First-principles data

| Crystal | Space group | Case | Method | Remark | Quadrupole coupling eQVzz/h of ⁶⁹Ga [MHz] | Net spin on the atom (in its Voronoi cell) [electrons] |
|---|---|---|---|---|---|---|
| wurtzite gallium nitride | P6₃mc | (V_N–Mn_Ga) defect complex, charge +3, spin 2, about Cs symmetry, nucleus: Ga with 4 N at 1.92 to 1.98 Å, 2.97 Å from the atom with the most spin, mean of 2 alike | r²SCAN on HSE06 geometries | - | 14.7 | 0.011 |
| β-gallium oxide | - | (S_O–Li_Ga) defect complex, charge -1, spin 1/2, on the Ga site with 4 O at a mean 1.84 Å and the O site with 3 Ga at a mean 1.91 Å, about Cs symmetry, nucleus: Ga with 4 O at 1.83 to 1.87 Å, 3.29 Å from the atom with the most spin, mean of 2 alike | DD-PBE0 on HSE06 geometries | this charge is never the stable one | 17.5 | 0.002 |